crystal  system  functional  remark  enthalpy of mixing from the two-dimensional end members Hf2Zr2Se3S5 and Hf2Zr2Te5Se3 of the same structure type [meV per atom]
Hf2Zr2Te3Se3S2  two-dimensional crystal  DFT (PBEsol)  doubtful: it includes the strain energy of another functional's geometry  0.698